With GGA-PBEsol, we obtain for rhombohedral Pb₃ZnSe₂Te₂ [R3m] (remark: doubtful: the cell is unstable against strain in DFT) a C11 of -419.5 GPa, a C12 of 517.2 GPa, a C13 of 27.94 GPa, a C33 of 52.79 GPa and a C44 of -486.0 GPa.

With HSE, we obtain for La2Ir2Au [Immm] (remark: doubtful: it includes the strain energy of another functional's geometry) a ΔEf of -0.73 eV/atom.

Calculations on tetragonal ruthenium monoboride [I4₁md] with GGA-PBEsol yield a basal-plane ρe-ph at 300 K of 23.80 μΩ-cm, a phonon resistivity ρph parallel to c at T = 300 K of 28.54 μΩ-cm, an electron-phonon coupling parameter of 0.520 and an electron mean free path λ (300 K) of 4.469 nm.

With PBEsol on HSE06 bands with spin–orbit coupling, we obtain for orthorhombic InAlPSb [Pmm2] a 300 K electron mobility averaged over x, y and z of 1511 cm²/Vs, an electron mobility at 300 K averaged over directions in the strained plane of 1537 cm²/Vs, a mobility of electrons along the normal to the strained plane at T = 300 K of 1460 cm²/Vs, a directionally averaged hole mobility at 300 K of 484.4 cm²/Vs, a 300 K average hole mobility in the plane of the applied strain of 574.8 cm²/Vs and a hole mobility perpendicular to the strained plane at 300 K of 303.5 cm²/Vs.